Calculated properties

- 2,2,6,6-tetramethyl-3,5-heptanedione (enol) adsorbed on bare Cu2O(111), molecular adsorbate, areal density 0.81 nm⁻²: ωB97M-V//r2SCAN+rVV10 (remark: at best metastable, as a reacted form is lower in r2SCAN+rVV10) E_ads (negative for stable adsorption) -1.63 eV